{"formula": "SrCuInSe3", "sg": "P21/m, #11", "xc": "DFT (PBEsol)", "remark": "doubtful", "calculated widest band gap in the vicinity of the Fermi level [eV]": 0.235}